bare anatase TiO2(101), reaction Ta(NMe2)5 → Ta(NMe2)4* + NMe2* (dissociative adsorption), 1.16 nm² cell by r²SCAN+rVV10 (remark: crowded by its periodic images) -> TS distance between the Ta and O atoms that become bonded 2.06 Å, TS distance between the N and Ti atoms that become bonded 2.10 Å, transition-state interatomic distance of the Ta–N bond broken in the reaction 2.98 Å, minimum possible magnitude of the imaginary frequency at the saddle point 51 cm-1